Nb on Si's site in 4H-SiC (P63mc) (4H polytype, quasi-cubic (k) Si site, neutral, 1 unpaired electron) was studied in HSE06 (remark: rough, as its electronic state depends on the k-points), where its shortest Nb–C interatomic distance equals 2.00 Å, its interatomic distance r_Nb–C (2nd nearest C) equals 2.02 Å, its d(Nb–C) for the 3rd nearest C atom equals 2.07 Å and its d(Nb–C) for the 4th nearest C atom equals 2.12 Å.